{"formula": "La2MgRh2", "sg": "P4/mbm", "xc": "r²SCAN", "La-site Vzz [×10²¹ V/m²]": 5.57, "La quadrupolar asymmetry parameter ηQ": 0.75, "magnitude of e²qQ/h at the La site [MHz]": 27.7, "highest-frequency La NQR line [MHz]": 5.59, "Mg-site Vzz [×10²¹ V/m²]": 1.64, "Mg quadrupolar asymmetry parameter ηQ": 0.00}
{"formula": "Mg6PdPt2", "sg": "No. 164", "xc": "r²SCAN", "spectral width of the hyperbolic regime [eV]": 0.00, "average imaginary part of the interband relative permittivity (800–2500 nm)": 31}